{"compound": "Al2 In1 S2 Se2", "space_group": "Cm, #8", "method": "DFT-r2SCAN", "remark": "doubtful: the cell and its end members may not have kept one structure", "E_mix (ref. In3Se2S2 and Al3Se2S2, both C2/m) [meV atom⁻¹]": 38.78}